DFT results

Q: What does RPA on RPBE's orbitals, for r2SCAN's lowest face give for Heusler Ni2TiGa?
A: The surface formation energy calculated within the random-phase approximation (RPA) is 2.02 J/m^2.

Task: estimate the r²SCAN result for ZnIn2SnP4 (I-4, tetragonal).
Answer: calculated bandgap energy 1.07 eV

Q: What does the study of a defect (r2SCAN, against HSE06's band edges) give for Zn-site Ga in Zn2VN3 (Cmc2_1, orthorhombic)?
A: The formation energy of the defect with the Fermi level at mid-gap, under growth conditions that favour it is -0.25 eV.

Q: What does the study of a defect (r2SCAN, against HSE06's band edges) give for interstitial Cu in Bi2ZrO5 (Pnma, orthorhombic)?
A: The formation energy of the defect with the Fermi level at mid-gap, under growth conditions that favour it is 1.61 eV and the interstitial E_f at EF = Eg/2 (elemental chemical potential) is 1.61 eV.